First-principles data

Crystal; Symmetry; Case; Theory; Distance from the Sn atom to its nearest neighbour, O (charge +1) [Å]; Displacement of the Sn atom from the lattice site (charge +1) [Å]; Distance from the Sn atom to its nearest neighbour, O (charge 0) [Å]; Displacement of the Sn atom from the lattice site (charge 0) [Å]
ordered PbZr0.5Ti0.5O3; No. 160; Sn_Ti defect; r2SCAN meta-GGA; 2.03; 0.10; 2.02; 0.08